Calculated properties

At the r2SCAN+U+rVV10 level, Ca$_{3}$VCl$_{8}$ in R$\bar{3}$m, No. 166 shows a NN V–Cl separation of 2.54 angstrom and a NN Ca–Cl separation of 2.69 angstrom.